Simulation summary

r²SCAN gives Sc$_3$Hf$_2$TaN$_6$ (C2/m, #12) a shear modulus of 182 GPa, a Young's modulus of 441 GPa, a Poisson ratio of 0.21, a density of 9.32 g/cm³, a hydrostatic bulk modulus of 255 GPa and a universal anisotropy index of 0.07.